Computed values

Compound; Space group; Case; Theory; Result
RbNa2MnO4; I-4, no. 82; same cell size and shape as RbNa2ReO4; r²SCAN; largest atomic spin magnetic moment 1.701 μ_B
Hf6Co4Cu5Au; Amm2; -0.8% uniaxial strain along [001]; CHGNet 0.3.0 (machine-learned potential); "elastic strain energy 0.217 meV atom⁻¹; uniaxial normal stress (compression negative) -0.499 GPa"
tetragonal MgF2; -; biaxially strained by -2% in the (001) plane; CHGNet 0.3.0 (machine-learned potential); wavenumber of the lowest-lying optical phonon at the Brillouin zone centre (negative if imaginary) 69.97 cm^-1
Ba2MoO5; I4mm, no. 107; -; GGA-PBEsol; formation energy per atom -2.55 eV atom⁻¹